{"compound": "bond scission of adsorbed Al(CH3)F that gives Al(CH3)* and F* on molybdenum (110)", "method": "RPBE//rev-vdW-DF2", "remark": "this method puts whole depositions too far uphill", "surface reaction energy ΔE, each adsorbate in its own cell [eV]": 0.21}
{"compound": "elementary step OCCHCO* + * → CHCO* + CO* on Ru(10-11)", "method": "RPBE//rev-vdW-DF2", "remark": "not checked against measurements", "surface reaction energy ΔE, each adsorbate in its own cell [eV]": -0.44}
{"compound": "amorphous SiO2 with a methylated surface, used as a model of SiOCH, having 2.8 Si-CH3 and 1.4 OH per square nanometer", "system": "reaction O-H* + Si(nPr)(OMe)3 → O-Si(nPr)(OMe)2* + MeOH (Si(nPr)(OMe)3 = trimethoxy(propyl)silane), cell footprint 1.45 nm²", "method": "optB88-vdW//r2SCAN+rVV10", "remark": "not checked against measurements; one patch of a glass that a learned potential made; the slab may have a lower form", "adsorbed-product state energy with respect to the isolated reactants [eV]": -1.28, "reaction energy to the fully separated products, referenced to the separated reactants [eV]": -0.88, "energy of desorption of the volatile product [eV]": 0.40}